DFT results

Crystal  Symmetry  Theory  Remark  Ionization energy [eV]
KTbCdTe3(0 1 0) slab  No. 63  r2SCAN+rVV10  4f levels left out  3.68